{"compound": "Hf3Si2", "space_group": "P4/mbm, No. 127", "system": "Mo substituting for Si, 1 in 12", "method": "r2SCAN meta-GGA", "a-axis lattice constant [Å]": 7.049, "cell length c [Å]": 3.657, "mean dopant-site bond length (CN = 9) [Å]": 2.772, "relative change in mean atomic volume [%]": 1.300}
{"compound": "WPt4", "space_group": "C2/m, No. 12", "system": "Zn substituting for Pt, 1 in 24", "method": "r2SCAN meta-GGA", "a-axis lattice constant [Å]": 8.849, "cell parameter along the b axis [Å]": 3.897, "cell length c [Å]": 6.263, "mean dopant-site bond length (CN = 12) [Å]": 2.764, "relative change in mean atomic volume [%]": -0.216}
{"compound": "NiIn2GeO6", "space_group": "R3, No. 146", "system": "Ga substituting for Ge, 1 in 4", "method": "r2SCAN meta-GGA", "a-axis lattice constant [Å]": 5.242, "cell length c [Å]": 13.73, "mean dopant-site bond length (CN = 6) [Å]": 2.006, "relative change in mean atomic volume [%]": -0.333}
{"compound": "perovskite CaSnO3", "system": "Nb substituting for Sn, 1 in 8", "method": "r2SCAN meta-GGA", "a-axis lattice constant [Å]": 5.712, "cell parameter along the b axis [Å]": 7.921, "cell length c [Å]": 5.526, "mean dopant-site bond length (CN = 6) [Å]": 2.004, "relative change in mean atomic volume [%]": 1.073}
{"compound": "SrB2PtO6", "space_group": "R-3, No. 148", "system": "In substituting for B, 1 in 8", "method": "HSE06 hybrid DFT", "a-axis lattice constant [Å]": 4.918, "cell length c [Å]": 16.98, "mean dopant-site bond length (CN = 3) [Å]": 2.022, "relative change in mean atomic volume [%]": 3.463}
{"compound": "Hf3Ni2Zn9", "space_group": "Immm, No. 71", "method": "r2SCAN meta-GGA", "a-axis lattice constant [Å]": 4.167, "cell parameter along the b axis [Å]": 9.141, "cell length c [Å]": 10.95, "volumetric mass density [g/cm^3]": 9.882, "average nearest-neighbor distance [Å]": 2.514, "minimum distance between any two atoms [Å]": 2.444}
{"compound": "CrRhNi2", "space_group": "P4/mmm", "system": "V substituting for Cr, 1 in 8", "method": "DFT (PBEsol)", "a-axis lattice constant [Å]": 3.565, "cell length c [Å]": 3.630, "mean dopant-site bond length (CN = 12) [Å]": 2.535, "relative change in mean atomic volume [%]": 0.201}
{"compound": "Pd5HgP", "space_group": "P4/mmm", "method": "r2SCAN meta-GGA", "a-axis lattice constant [Å]": 3.946, "cell length c [Å]": 7.039}
{"compound": "Rh2Pt", "space_group": "Pnma, No. 62", "method": "r2SCAN meta-GGA", "a-axis lattice constant [Å]": 5.438, "cell parameter along the b axis [Å]": 3.853, "cell length c [Å]": 8.155}
{"compound": "Sc4Au3Ge", "space_group": "R-3m, No. 166", "method": "r2SCAN meta-GGA", "a-axis lattice constant [Å]": 4.754, "cell length c [Å]": 23.71, "volumetric mass density [g/cm^3]": 9.056, "average nearest-neighbor distance [Å]": 2.856, "minimum distance between any two atoms [Å]": 2.798}
{"compound": "TiNbSn4", "space_group": "I4/mcm, No. 140", "method": "r2SCAN meta-GGA", "a-axis lattice constant [Å]": 6.924, "cell length c [Å]": 11.33}
{"compound": "Ga4Al4Te3Se5", "space_group": "P3m1, No. 156", "method": "r2SCAN+D3(BJ)", "a-axis lattice constant [Å]": 3.874, "cell length c [Å]": 33.17}
{"compound": "InGaP2", "space_group": "R3m, No. 160", "system": "S substituting for P (site 6 of 8), 12.5% S", "method": "r2SCAN meta-GGA", "a-axis lattice constant [Å]": 4.012, "cell length c [Å]": 80.60, "mean dopant-site bond length (CN = 4) [Å]": 2.591, "relative change in mean atomic volume [%]": 1.863}
{"compound": "In5GaTe4Se2", "space_group": "P3m1, No. 156", "system": "Pb substituting for In (site 4 of 5), 1 in 15", "method": "r2SCAN meta-GGA", "a-axis lattice constant [Å]": 4.298, "cell length c [Å]": 21.07, "mean dopant-site bond length (CN = 6) [Å]": 3.173, "relative change in mean atomic volume [%]": 0.755}
{"compound": "BaPd5", "space_group": "P6/mmm, No. 191", "lab value": "a = 5.54, c = 4.33 Å (CaCu5 type, X-ray powder diffraction)", "method": "r2SCAN meta-GGA", "a-axis lattice constant [Å]": 5.541, "cell length c [Å]": 4.360}
{"compound": "SrAg2GaGe", "space_group": "I4mm, No. 107", "method": "DFT (PBEsol)", "a-axis lattice constant [Å]": 4.478, "cell length c [Å]": 10.44, "volumetric mass density [g/cm^3]": 7.067, "average nearest-neighbor distance [Å]": 2.719, "minimum distance between any two atoms [Å]": 2.478}
{"compound": "BaCaAg2As2", "space_group": "P-3m1, No. 164", "system": "Au substituting for Ag, 1 in 8", "method": "r2SCAN meta-GGA", "a-axis lattice constant [Å]": 4.541, "cell length c [Å]": 8.340, "mean dopant-site bond length (CN = 3) [Å]": 2.627, "relative change in mean atomic volume [%]": -0.086}
{"compound": "SnGe2Si5", "space_group": "Amm2, No. 38", "system": "C substituting for Sn, 1 in 4", "method": "r2SCAN meta-GGA", "a-axis lattice constant [Å]": 3.905, "cell parameter along the b axis [Å]": 7.839, "cell length c [Å]": 11.03, "mean dopant-site bond length (CN = 4) [Å]": 2.028, "relative change in mean atomic volume [%]": -5.740}
{"compound": "HfCoAl2", "space_group": "P4/mmm, No. 123", "method": "r2SCAN meta-GGA", "a-axis lattice constant [Å]": 2.940, "cell length c [Å]": 6.909}
{"compound": "Pb4SnS2Se3", "space_group": "R-3m, No. 166", "method": "r2SCAN meta-GGA", "a-axis lattice constant [Å]": 4.289, "cell length c [Å]": 52.53, "volumetric mass density [g/cm^3]": 7.430, "average nearest-neighbor distance [Å]": 3.011, "minimum distance between any two atoms [Å]": 2.997}
{"compound": "AuAg", "space_group": "Imma, No. 74", "method": "r2SCAN meta-GGA", "a-axis lattice constant [Å]": 4.105, "cell parameter along the b axis [Å]": 4.151, "cell length c [Å]": 40.88, "volumetric mass density [g/cm^3]": 14.53, "average nearest-neighbor distance [Å]": 2.896, "minimum distance between any two atoms [Å]": 2.894}
{"compound": "YbRu2Ge2", "space_group": "I4/mmm, No. 139", "system": "Ag substituting for Ru, 1 in 10", "method": "DFT (PBEsol)", "a-axis lattice constant [Å]": 4.171, "cell length c [Å]": 10.06, "mean dopant-site bond length (CN = 4) [Å]": 2.543, "relative change in mean atomic volume [%]": 0.746}
{"compound": "SrLaAgSe3", "space_group": "P21/m, No. 11", "method": "DFT (PBEsol)", "a-axis lattice constant [Å]": 7.548, "cell parameter along the b axis [Å]": 4.283, "cell length c [Å]": 9.635, "volumetric mass density [g/cm^3]": 6.129, "average nearest-neighbor distance [Å]": 2.824, "β (conventional cell) [°]": 96.44}
{"compound": "AgAu3Sn", "space_group": "C2/c, No. 15", "method": "DFT (PBEsol)", "a-axis lattice constant [Å]": 5.047, "cell parameter along the b axis [Å]": 14.77, "cell length c [Å]": 5.085, "volumetric mass density [g/cm^3]": 15.03, "average nearest-neighbor distance [Å]": 2.901, "β (conventional cell) [°]": 107.7}